Calculated properties

When Ag₂MgSnTe₄ (I4̄) (temperature: 300) is calculated with r²SCAN+rVV10, the lattice thermal conductivity along the most conductive direction at 300 K (BTE, r2SCAN) is 1.08 W m-1 K-1, the mean κ_lat at 300 K with no phonon–isotope scattering (r2SCAN phonon BTE) is 1.06 W m-1 K-1, the Γ_4ph/Γ_total of heat-carrying phonons at 300 K (r2SCAN, BTE) is 30.8 %, the mean free path above which phonons carry half of the heat at 300 K (Boltzmann transport, r²SCAN) is 62.0 nm, the κ_L along a at 300 K (BTE, r2SCAN) is 1.04 W m-1 K-1 and the phonon thermal conductivity along b at 300 K from r²SCAN Boltzmann transport calculations is 1.04 W m-1 K-1.
We ran r²SCAN+rVV10 on AuInO₂ (R3̄m) (temperature: 300) and found that its lattice thermal conductivity along the most conductive direction at 300 K (BTE, r2SCAN) is 35.50 W m-1 K-1, its mean κ_lat at 300 K with no phonon–isotope scattering (r2SCAN phonon BTE) is 25.87 W m-1 K-1, its Γ_4ph/Γ_total of heat-carrying phonons at 300 K (r2SCAN, BTE) is 15.2 %, its mean free path above which phonons carry half of the heat at 300 K (Boltzmann transport, r²SCAN) is 77.9 nm, its κ_L along a at 300 K (BTE, r2SCAN) is 21.01 W m-1 K-1 and its phonon thermal conductivity along b at 300 K from r²SCAN Boltzmann transport calculations is 21.01 W m-1 K-1.
We ran DFT (r2SCAN) on AlBN₂ (I4̄2d) (temperature: 300, grain: 20) and found that its lattice thermal conductivity along the most conductive direction at 300 K (BTE, r2SCAN) is 120.13 W m-1 K-1, its mean κ_lat at 300 K with no phonon–isotope scattering (r2SCAN phonon BTE) is 115.84 W m-1 K-1, its Γ_4ph/Γ_total of heat-carrying phonons at 300 K (r2SCAN, BTE) is 1.1 %, its mean free path above which phonons carry half of the heat at 300 K (Boltzmann transport, r²SCAN) is 144.1 nm, its κ_L along a at 300 K (BTE, r2SCAN) is 120.13 W m-1 K-1 and its phonon thermal conductivity along b at 300 K from r²SCAN Boltzmann transport calculations is 120.13 W m-1 K-1.
When MgCd2As2 (I41/acd) (temperature: 300) is calculated with r²SCAN+rVV10, the lattice thermal conductivity along the most conductive direction at 300 K (BTE, r2SCAN) is 0.87 W m-1 K-1, the mean κ_lat at 300 K with no phonon–isotope scattering (r2SCAN phonon BTE) is 0.81 W m-1 K-1, the Γ_4ph/Γ_total of heat-carrying phonons at 300 K (r2SCAN, BTE) is 13.7 %, the mean free path above which phonons carry half of the heat at 300 K (Boltzmann transport, r²SCAN) is 47.6 nm, the κ_L along a at 300 K (BTE, r2SCAN) is 0.87 W m-1 K-1 and the phonon thermal conductivity along b at 300 K from r²SCAN Boltzmann transport calculations is 0.87 W m-1 K-1.